Simulation summary

compound; symmetry; method; remark; direction-averaged hole mass mh (harmonic mean) [m_0]
AlNbO4; I-4m2; r²SCAN; -; 2.851
Na2BiSbSe4; P2/m, #10; GGA-PBEsol; doubtful; 0.689
KLiMgS2; I-4m2; LAK; -; 1.241
Cs2Al2As2S; C2/m, #12; r²SCAN; -; 0.534
CaZn2Se3; P3m1, #156; optB86b-vdW; -; 0.516
SrZnCdF6; P312, #149; GGA-PBEsol; doubtful; 4.384
CsRbMg2P2; P4mm, #99; r²SCAN; -; 0.804
KInRuH6; P312, #149; HSE; doubtful; 4.647